First-principles data

Si(100)-(2×1), with one H on each dimer atom, reaction Si-H* + Zr(NMe2)4 → Si-Zr(NMe2)3* + HNMe2 (ligand exchange on a hydrogen-ended surface), 1.18 nm² cell / rev-vdW-DF2//r2SCAN+rVV10 (remark: not checked against measurements) / adsorption energy of the reactant before it reacts (negative values mean binding) -0.63 eV / ΔE_rxn from the separated reactants to the separated products -0.21 eV / energy of reaction from isolated reactants to adsorbed products, before any product desorbs -0.66 eV / energy required to desorb the gaseous product 0.44 eV